{"formula": "monoclinic lithium manganese sulfide (Li2MnS3)", "sg": "C2/m", "xc": "DFT-r2SCAN", "max. atomic moment [μB]": 2.99, "magnetisation μ0M [T]": 0.00, "energy change from FM to the most stable non-FM ordering [meV per magnetic atom]": -3.3}
{"formula": "tetragonal rubidium scandium fluoride (RbSc2F7)", "sg": "P4/mmm", "xc": "DFT-HSE06", "calculated band gap [eV]": 8.63}